DFT results

optB88-vdW on rev-vdW-DF2 geometries run on unpassivated (110) face of rutile-structured SnO₂, ordered monolayer of the sulfonic acid C8H18O3S (R-SO3H → RSO3* + H*, R = octyl, H* on a surface anion), 3.11 molecules per square nanometre, with 2 in the computational cell (remark: not checked against measurements; sensitive to the slab's thickness) finished: reaction energy per molecule relative to the uncoated surface and gas-phase molecules (negative = favorable) = -3.56 eV
RPBE run on Br segregated at the Σ9 (114)[11̄0] symmetric tilt grain boundary in bcc Mo, Γ = 1/0.84 atoms/nm² (remark: the same calculation in r2SCAN missed its lab check) finished: minimum segregation energy over all sites, relative to a substitutional site in bulk Mo (negative if bound) = -1.56 eV
HSE06 at r2SCAN's lattice run on rhombohedral lanthanum aluminum oxide in R3̄c, calcium–hydrogen defect pair (Ca(La)–Hᵢ), charge 0, C1 symmetry, local vibrational mode: the 2nd highest of 3, a bend or wag of H across its bond to O finished: harmonic vibrational frequency = 1117 cm⁻¹
r2SCAN+rVV10 run on ZnTe in F-43m, Mo on Zn's site (remark: this charge state isn't settled) finished: molybdenum Bader net charge at a total defect charge of +2 = 0.93 e, molybdenum Bader net charge at a total defect charge of +1 = 0.86 e, molybdenum Bader net charge at a total defect charge of 0 = 0.65 e, molybdenum Bader net charge at a total defect charge of -1 = 0.53 e, molybdenum Bader net charge at a total defect charge of -2 = 0.36 e
r2SCAN+rVV10//rev-vdW-DF2 run on atomic N adsorbed on Rh(111) precovered with 1.9 (MeCp) per nm², 1.57 nm² cell (remark: the same calculation in rev-vdW-DF2 missed its lab check on clean surfaces; the slab's lower magnetic state isn't used) finished: formation energy (reference species: NH₃(g), H₂(g)) = 0.37 eV
(RPA+rSE)@PBEsol//r2SCAN+rVV10 run on α-quartz SiO2(10-10) with 7.6 vicinal silanols per nm², after adsorbing 1.5 HF per nm², reaction HF(g) → HF(surface, split or whole), in-plane supercell area: 1.31 nm2 (remark: not checked against measurements) finished: coverage-averaged reaction energy, 0 → this coverage = -0.82 eV
r2SCAN ΔSCF on r2SCAN+rVV10 geometries run on hydroxylated m-HfO₂(1̄11) with 2.3 terminal OH, 2.3 bridging OH and 2.3 H₂O per nm², N atom (in C2H7N, which has no bond to the surface; bonded to H and 2 C; accepting an H bond from O, donating an H bond to O) of reacted Hf(NMe2)4 (split into C6H19HfN3 (with H from the slab, on Hf and O) and C2H7N (with H from the slab, with no bond to the surface)), coverage = 0.76/nm2 (remark: its lab check passed, but had no case like this; other products may be lower) finished: N 1s core ionization energy (relative to the vacuum level of the surface with no adsorbate, calibrated using one experimental peak) = 404.81 eV
PBEsol run on Pca2₁ HfO₂ with 6.25% Sn on the cation sites, coherent with the (111) plane of the polar phase at 0% biaxial strain, in its own most stable orientation, one SQS supercell (Hf₃₀Sn₂O₆₄) (remark: not checked against measurements) finished: energy referenced to the polar Pca21 film = 0.0 meV per formula unit
r2SCAN on HSE06 geometries run on tetragonal strontium titanium oxide, rhenium atom occupying a titanium lattice site (Re(Ti)), charge +1, spin 1, about C1 symmetry, nucleus: O with 1 Ti at 1.91 Å, 1 Re at 2.00 Å and 2 Sr at 2.75 to 2.77 Å, 2.0 Å from the atom with the most spin (remark: some of the distortion may be the host's own; in a test radical the isotropic part was over 25% off the all-electron value) finished: Fermi contact hyperfine coupling a_iso of ¹⁷O = -2.28 MHz, anisotropic ¹⁷O hyperfine coupling constant b (A∥ = a + 2b) = 2.00 MHz
r2SCAN run on gallium monoarsenide in F4̄3m, Si on Ga's site at the Ga core of the Frank partial of vacancy type, b = 1/3⟨111⟩, line direction ⟨110⟩, stacking fault on (111), lowest-energy core structure found, one defect per 16.0 Å of dislocation line (remark: this method missed its lab check in Si; includes the potential of a charged line, which depends on the cell) finished: segregation energy to the dislocation for charge state +1, sign chosen so that positive means attraction = 0.54 eV
transition-state theory on HSE06-D3(BJ)//r2SCAN+rVV10 run on adsorbate-free InAs(110), reaction Si2H6(g) → SiH3* + SiH3* (dissociative adsorption; SiH3 goes to the In atom and SiH3 to the As atom) at two bonded surface atoms (bare In and bare As), 1.57 nm² simulation cell (remark: r2SCAN+rVV10 missed its lab check on barriers) finished: log10 of the rate in s⁻¹ per unoccupied site for gas-phase reactant at 1 Torr crossing the barrier at 400 °C = -3.1, log10 of the rate in s⁻¹ per unoccupied site for gas-phase reactant at 1 Torr crossing the barrier at 550 °C = -2.2, log10 of the rate in s⁻¹ per unoccupied site for gas-phase reactant at 1 Torr crossing the barrier at 700 °C = -1.5, log10 k_ads→TS (k in s⁻¹) at 400 °C = 2.0, log10 k_ads→TS (k in s⁻¹) at 550 °C = 3.8, log10 k_ads→TS (k in s⁻¹) at 700 °C = 5.1
DD-r2SCAN + one-dimensional multiphonon theory with HSE06 coupling run on w-aluminium nitride, calcium–vacancy defect pair (Ca(Al)–v(N)), spin-polarized, total moment 1 μB at charge state +1 and 0 μB at charge state 0 (remark: from an extrapolated curve; such values missed their lab check badly, and real capture can be far faster) finished: hole-capture cross section of the 0 charge state at 300 K, direct multiphonon process = 3.5e-18 cm²
HISS run on V_O near the SiO₂/Ge(001) interface, d = 2.8 Å from interface 2 into a-SiO₂, local coordination 2 × Si (remark: one site in one model; shallow levels aren't counted) finished: stable charge q for EV ≤ EF ≤ EC of Ge = 0.00 e
one-shot HSE06 on r2SCAN+rVV10 orbitals and geometries run on Pbcn Hf₀.₅Zr₀.₅O₂ (101) slab in vacuum (8 cation layers), Miller indices referred to a 4.9 × 5.7 × 5.2 Å cell, alternating Hf and Zr planes, 2 H₂O adsorbed per 41 Å² cell on each surface (remark: not checked against measurements; it may have no barrier to the lower form; sensitive to the arrangement of H; only metastable; the k-mesh can miss a band edge) finished: electron affinity χ referenced to the bulk CBM on the side with the higher vacuum level = 1.45 eV, electron affinity E_vac − EC (bulk EC, lower of the two faces' vacuum levels) = 1.33 eV
HSE06 run on 2H-decorated Si vacancy near the Si₄O₅N₂/Si(001) interface, z = 3.4 Å into Si, with z = 0 at interface 1 (remark: one site in one model) finished: spin-only total magnetic moment of the supercell, charge state +1 = 1 Bohr magnetons, Hirshfeld spin moment of the Si atom carrying the most spin, charge state +1 = 0.38 Bohr magnetons
r2SCAN+rVV10//rev-vdW-DF2 run on Si2Cl6 adsorbed on Si-terminated PtSi(011) (axes b < a < c) precovered with 5.7 Cl per nm², 1.58 nm² cell (remark: the same calculation in rev-vdW-DF2 missed its lab check on clean surfaces; the surface itself rearranges) finished: adsorption energy (negative values indicate binding) = -0.38 eV, change in E_ads with respect to the pristine surface (positive = less strongly bound) = 0.19 eV
rev-vdW-DF2 + harmonic transition-state theory run on C in-diffusion at the Si/Ti-terminated C54-TiSi₂(131) surface, axes a < b < c, 1.4 C atoms/nm², from its most stable site up to 2.15 Å deep to that 2.15 to 4.3 Å deep (remark: not checked against measurements; a host atom moved far off its site) finished: log₁₀[k(200 °C)/s⁻¹] = -2.9, log₁₀[k(300 °C)/s⁻¹] = -0.1, log₁₀[k(400 °C)/s⁻¹] = 1.8
PBEsol ΔSCF on HSE06 geometries run on (001)-oriented monoclinic HfO₂ on amorphous SiO₂, Hf atom (bonded to 6 O at 1.90 to 2.42 Å; 2.1 Å from the defect's centre; 1.5 Å into the monoclinic HfO2 from the interface) at an O vacancy (charge 0; 3.4 Å into the monoclinic HfO2 from the interface) in a stack (remark: atoms' shifts narrowly missed their lab check; one small model of the interface; the frozen core made Hf's shifts 21% too large in test molecules) finished: change in the same atom's Hf 4f binding energy on introducing the defect = -0.73 eV, Hf 4f chemical shift due to initial-state effects, relative to the same atom in the defect-free system = -0.32 eV, final-state term of ΔEB(Hf 4f) relative to the same atom in the defect-free model = -0.41 eV
HISS run on Cl at an interstitial site in amorphous Ga-Zn oxide (Ga:Zn = 5:1 at. ratio) (remark: a learned potential made the glass; not checked against measurements; a lower hop is often missed; one hop doesn't show how mobile it is) finished: site-to-site standard deviation of the lowest single-hop migration barrier of Cl in charge state -1 = 0.53 eV
r2SCAN+rVV10 run on crystalline FeCl₂ in C2/m, etch reaction FeCl2(s) + Hhfac(g) → FeCl(hfac)(g) + HCl(g) finished: ΔE_overall per atom removed = 1.71 eV
LC-ωPBE-D3(BJ)/SMD//B3LYP-D4 run on breaking of the silicon–silicon bond in Si(SiH₃)(SnH₃)(OH)-SiH₃ (a molecular model of SiGeSn) by the HF₂⁻ ion in water, explicit solvation by 3 further H2O, 1 mol dm⁻³ etchant, by an associative mechanism (remark: this method missed its lab check) finished: activation free energy at 25 °C (largest rise from the reactants or any earlier minimum) = 91.0 kJ/mol, log10 of the Eyring rate constant per bond (s⁻¹) at 25 °C and 1 M etchant = -3.1
LAK on r2SCAN+rVV10 geometries run on Ge-doped 2H-MoS₂ (P63/mmc) with 2.08% of S sites substituted (7.7×10²⁰ cm⁻³), neutral dopants periodically arranged in the layered bulk, cell fixed to the undoped r2SCAN+rVV10 one, spin-orbit interaction omitted (remark: not checked against measurements) finished: undoped-host energy of the K conduction-band valley measured from the conduction band minimum = 0.040 eV, Δ energy of the K conduction valley above the CBM, doped vs. undoped = 0.041 eV
r2SCAN+rVV10 run on Si₀.₅Ge₀.₅(100)(2×1)-H with all dimer atoms singly H-terminated, reaction Si-H* + Sn(NMe2)4 → Si-Sn(NMe2)3* + HNMe2 (ligand exchange on a hydrogen-ended surface), 1.22 nm² simulation cell (remark: one random arrangement of the alloy; the saddle may be that of another motion) finished: zero-point energy correction to the activation energy from the adsorbed state = 0.12 eV, zero-point vibrational contribution to the energy of the activated complex, relative to the separated reactants = 0.13 eV
r2SCAN ΔSCF on r2SCAN+rVV10 geometries run on bare GaN (101̄0) substrate, surface Ga atom (bonded to 3 N, and to O of the adsorbate; 0.1 Å above the adsorbate-free surface's top heavy atom) beside reacted iPrOH (split into C3H7O (on Ga) and H (on N)), coverage = 1.01/nm2 (remark: its lab check passed, but had no case like this; other products may be lower) finished: Ga 2p3/2 core-level shift with respect to the substrate line = 0.15 eV, initial-state contribution to the Ga 2p3/2 core-level shift relative to the substrate peak = -0.20 eV, final-state term of ΔEB(Ga 2p3/2) relative to the substrate peak = 0.35 eV
r2SCAN molecular dynamics run on F/Si(100)-(2×1) (two F per dimer, one on each atom), one impact of a neutral 5 eV H atom, incidence normal to the surface, impact site 0.1 Å from the uppermost Si atom, passing 0.59 Å from F sitting 1.5 Å above the top and 0.10 Å from Si sitting at the top, target at 0 K, depths relative to the host's topmost atom, positive down (remark: one trajectory, not a mean) finished: depth of the projectile at t = 13.9 fs = -1.14 angstrom, depth of the projectile at t = 16.7 fs = -0.80 angstrom, depth of the projectile at t = 30.9 fs = -1.19 angstrom, depth of the projectile at t = 47.2 fs = -0.76 angstrom, depth of the projectile at t = 66.8 fs = -1.42 angstrom, depth of the projectile at t = 86.2 fs = -3.02 angstrom
ωB97M-V/C-PCM//B3LYP-D4 run on aqueous oxidation of the Si-Si bond of SiH(OSiH3)(SiH3)-SiH3 (a cluster model of silicon's native oxide) by H2SO5, microsolvated by 3 additional waters, 1 M etchant with its components preassociated, oxidation via a stepwise route (remark: this method missed its lab check) finished: activation free energy at 25 °C (largest rise from the reactants or any earlier minimum) = 108.8 kJ/mol, log10 k (Eyring, per bond, k in s⁻¹, 25 °C, 1 M preassociated etchant) = -6.3
DD-RSH-CAM run on cubic scandium(III) oxide in Ia3̄, lead atom occupying a scandium lattice site (Pb(Sc)), Wyckoff 8a site, 6-fold coordinated by O, mean neighbour distance 2.12 Å finished: minimum Pb–O interatomic distance in charge state +1 = 2.14 angstrom, off-centre displacement of the Pb atom at charge +1 = 0.00 angstrom, minimum Pb–O interatomic distance in charge state -1 = 2.42 angstrom, off-centre displacement of the Pb atom at charge -1 = 0.03 angstrom
ωB97X-D3(BJ) run on the gas-phase protolysis NiH(tmeda)Cl + H2 → NiH2(tmeda) + HCl, tmeda: tetramethylethylenediamine (remark: a ground state's spin is unsure) finished: reaction entropy ΔSr (298 K, 1 bar) = 4.3 J/(mol K), zero-point energy correction to the reaction enthalpy = 9.1 kJ/mol
ωB97X-D3(BJ) run on TS for the abstraction B(CH₃)₃ + CF₃ → B(CH₂)(CH₃)₂ + CHF₃ in the gas phase, via the spin-doublet route finished: absolute value of the imaginary frequency = 1546 cm⁻¹, Hirshfeld fragment charge (first reactant) = 0.02 e, net spin population (α − β) on the first reactant moiety = 0.46
PBE0-D3(BJ)/SMD//B3LYP-D4 run on H₃PO₄-assisted Ge-Si hydrolysis step in aqueous etching of SiGe (modeled by the GeH(SiH₃)₂-SiH₃ cluster), 3 additional explicit water molecules, 1 M etchant, direct pathway without adduct formation (remark: this method missed its lab check) finished: ΔG(separated reactants → reactant complex) at 25 °C = 33.5 kJ/mol, ΔG of the product complex vs. separated reactants (25 °C) = 51.3 kJ/mol
r2SCAN-D4//ωB97X-D3(BJ) run on product complex for the gas-phase silylation reaction IrCl₃ + SiH₂Cl₂ → Ir(SiHCl₂)Cl₂ + HCl, total spin 1 (remark: not checked against measurements; strong spin-orbit coupling is left out) finished: 298 K enthalpy referenced to the isolated reactants = -108.8 kJ/mol
LAK with a full core hole on r2SCAN geometries run on non-crystalline In–Ga–Zn oxide with [In]:[Ga]:[Zn] = 2:2:1, O atom (neighbours Ga at 1.86 Å (which has 4 O), In at 2.10 Å (5 O), In at 2.13 Å (6 O)), defect-free quenched configuration #5, spectral broadening 1 eV, measured ZnO peak used as the energy calibration standard (remark: not checked against measurements; a learned potential made the glass) finished: peak absorption cross section at the oxygen K edge (1st peak out of 4) = 0.81 Mb, O K-edge XANES peak height (absolute cross section, 2nd of 4 peaks) = 0.83 Mb, peak absorption cross section σ_peak at the oxygen K edge (3rd peak out of 4) = 0.81 Mb, photoabsorption cross-section σ at O K-edge peak 4 of 4 = 0.49 Mb